First-principles data

Calculations on orthorhombic V2O3F (Imma) with r2SCAN+U yield an elastic constant C44 of 43.1 GPa, an elastic constant C55 of 100 GPa and an elastic constant C66 of 94.3 GPa.
Calculations on tetragonal Ba2Ag3ZnGa4 (P-4m2) with DFT-r2SCAN yield an elastic constant C11 of 92.0 GPa, an elastic constant C12 of 24.0 GPa, an elastic constant C13 of 46.7 GPa, an elastic constant C33 of 69.1 GPa, an elastic constant C44 of 24.6 GPa and an elastic constant C66 of 9.6 GPa.
With DFT-r2SCAN, we obtain for orthorhombic Sr2PdO3 (Immm) an elastic constant C44 of 71.8 GPa, an elastic constant C55 of 43.1 GPa and an elastic constant C66 of 39.9 GPa.
With r2SCAN+rVV10, we obtain for triclinic AuSbS2 (P-1) an elastic constant C44 of 13.5 GPa, an elastic constant C55 of 8.5 GPa, an elastic constant C66 of 32.9 GPa, an elastic constant C14 of 9.9 GPa, an elastic constant C15 of 13.1 GPa and an elastic constant C16 of 23.4 GPa.
With DFT-r2SCAN, we obtain for Ca8In2Ga (C2/m) an elastic constant C11 of 48.1 GPa, an elastic constant C12 of 13.3 GPa, an elastic constant C13 of 14.0 GPa, an elastic constant C22 of 62.8 GPa, an elastic constant C23 of 18.1 GPa and an elastic constant C33 of 49.5 GPa.
With DFT-r2SCAN, we obtain for orthorhombic Ni6AlB2 (Immm) an elastic constant C11 of 342 GPa, an elastic constant C12 of 173 GPa, an elastic constant C13 of 160 GPa, an elastic constant C22 of 332 GPa, an elastic constant C23 of 159 GPa and an elastic constant C33 of 363 GPa.
With DFT-r2SCAN, we obtain for tetragonal Ni5AlSi (P4/mmm) an elastic constant C11 of 270 GPa, an elastic constant C12 of 146 GPa, an elastic constant C13 of 170 GPa, an elastic constant C33 of 251 GPa, an elastic constant C44 of 120 GPa and an elastic constant C66 of 107 GPa.
With r2SCAN+U, we obtain for monoclinic Na9U3Si4O20F2 (P2/m) an elastic constant C46 of 2.2 GPa.
Calculations on tetragonal AgZn6Al (P4/mmm) with DFT-r2SCAN yield an elastic constant C11 of 127 GPa, an elastic constant C12 of 80.3 GPa, an elastic constant C13 of 69.5 GPa, an elastic constant C33 of 134 GPa, an elastic constant C44 of 21.3 GPa and an elastic constant C66 of 45.4 GPa.
With DFT-r2SCAN, we obtain for tetragonal BaRh4Sn6 (I-42m) an elastic constant C11 of 196 GPa, an elastic constant C12 of 48.2 GPa, an elastic constant C13 of 63.7 GPa, an elastic constant C33 of 218 GPa, an elastic constant C44 of 59.3 GPa and an elastic constant C66 of 26.2 GPa.
Calculations on tetragonal CaLaMg2Co (P4/mmm) with DFT-r2SCAN yield an elastic constant C11 of 75.1 GPa, an elastic constant C12 of 6.4 GPa, an elastic constant C13 of 14.9 GPa, an elastic constant C33 of 107 GPa, an elastic constant C44 of 20.6 GPa and an elastic constant C66 of 12.5 GPa.
Calculations on triclinic C12H8O14Sr2 (P-1) with r2SCAN+rVV10 yield an elastic constant C24 of 0.8 GPa, an elastic constant C25 of -0.9 GPa, an elastic constant C26 of -6.2 GPa, an elastic constant C34 of 4.0 GPa, an elastic constant C35 of 8.2 GPa and an elastic constant C36 of -11.5 GPa.
Calculations on CsSb2F7 (C2/c) with DFT-r2SCAN yield an elastic constant C44 of 7.1 GPa, an elastic constant C55 of 11.1 GPa, an elastic constant C66 of 10.6 GPa, an elastic constant C15 of -2.7 GPa, an elastic constant C25 of -2.7 GPa and an elastic constant C35 of -2.4 GPa.
With r2SCAN+U, we obtain for monoclinic Cu2Mn3O8 (C2/m) an elastic constant C46 of 1.4 GPa.
With r2SCAN+rVV10, we obtain for monoclinic CrTi2Te6 (C2/m) an elastic constant C11 of 40.3 GPa, an elastic constant C12 of 25.1 GPa, an elastic constant C13 of 19.9 GPa, an elastic constant C22 of 84.1 GPa, an elastic constant C23 of 15.0 GPa and an elastic constant C33 of 76.2 GPa.
Calculations on monoclinic Al2Te4O11 (P21/c) with DFT-r2SCAN yield an elastic constant C44 of 54.9 GPa, an elastic constant C55 of 37.2 GPa, an elastic constant C66 of 32.6 GPa, an elastic constant C15 of 4.6 GPa, an elastic constant C25 of -7.5 GPa and an elastic constant C35 of -16.5 GPa.
With r2SCAN+rVV10, we obtain for monoclinic RhTe2S6 (C2/m) an elastic constant C11 of 31.0 GPa, an elastic constant C12 of 12.5 GPa, an elastic constant C13 of 18.9 GPa, an elastic constant C22 of 137 GPa, an elastic constant C23 of 28.9 GPa and an elastic constant C33 of 68.5 GPa.
Calculations on monoclinic Sr2CaIn2Sb4 (C2/m) with r2SCAN+rVV10 yield an elastic constant C44 of 12.7 GPa, an elastic constant C55 of 17.0 GPa, an elastic constant C66 of 19.2 GPa, an elastic constant C15 of -2.4 GPa, an elastic constant C25 of -1.6 GPa and an elastic constant C35 of 1.1 GPa.
With DFT-r2SCAN, we obtain for defect chalcopyrite ZnGa2Se4 an elastic constant C16 of 0.6 GPa.
Calculations on rhombohedral ScAu2Zn2Ga2 (R-3m) with DFT-r2SCAN yield an elastic constant C11 of 187 GPa, an elastic constant C12 of 93.5 GPa, an elastic constant C13 of 64.8 GPa, an elastic constant C33 of 143 GPa, an elastic constant C44 of 16.6 GPa and an elastic constant C14 of -6.3 GPa.
Calculations on monoclinic Pd4Pt3Cu2 (C2/m) with DFT-r2SCAN yield an elastic constant C44 of 88.4 GPa, an elastic constant C55 of 97.2 GPa, an elastic constant C66 of 83.2 GPa, an elastic constant C15 of -8.2 GPa, an elastic constant C25 of 6.3 GPa and an elastic constant C35 of -6.2 GPa.
With DFT-r2SCAN, we obtain for Y2PtZn (Amm2) an elastic constant C44 of 10.3 GPa, an elastic constant C55 of 31.0 GPa and an elastic constant C66 of 40.4 GPa.
Calculations on MoMnGaN (P-3m1) with DFT-r2SCAN yield an elastic constant C11 of 231 GPa, an elastic constant C12 of 131 GPa, an elastic constant C13 of 106 GPa, an elastic constant C33 of 295 GPa, an elastic constant C44 of 83.4 GPa and an elastic constant C14 of -3.5 GPa.
With DFT-r2SCAN, we obtain for tetragonal Mn6RuIr (P4/m) an elastic constant C11 of 274 GPa, an elastic constant C12 of 26.0 GPa, an elastic constant C13 of 101 GPa, an elastic constant C33 of 183 GPa, an elastic constant C44 of 119 GPa and an elastic constant C66 of 38.8 GPa.